Computed values

With HSE, we obtain for an isolated sheet of Hf2S2TeSe (remark: doubtful: it includes the strain energy of another functional's geometry) a mixing enthalpy ΔH_mix with respect to HfSSe and HfSTe in the same 2D structure of 0.357 meV per atom.

Calculations on an isolated sheet of Hf4S4TeSe3 with GGA-PBEsol (remark: doubtful: the cell and its end members may not have kept one structure) yield a mixing enthalpy ΔH_mix with respect to HfSSe and HfSTe in the same 2D structure of 1.669 meV per atom.